Fr3CsBr4Cl4 (Amm2) / PET-MAD-S 1.6 (machine-learned potential) / mean atomic volume 40.9 A^3/atom
B4N2PAs (R3m), -1% uniaxial strain along [0001] / PBEsol / mean atomic volume 9.1 A^3/atom
Ti2Pd2Ni2InAl (P-4m2) / BEEF-vdW / mean atomic volume 15.1 A^3/atom
Al2NP (P3m1), at 3 GPa / PBEsol / mean atomic volume 14.6 A^3/atom
GaWCN (P3m1) / AM05 / mean atomic volume 12.1 A^3/atom
MgSnCl6 (R-3) / HSE06 / mean atomic volume 24.3 A^3/atom
Ba2AuSi (R3m) / PET-OMAD-S (machine-learned potential) / mean atomic volume 38.2 A^3/atom
VMoPt4 (Pmmm) / r2SCAN+rVV10 / mean atomic volume 14.6 A^3/atom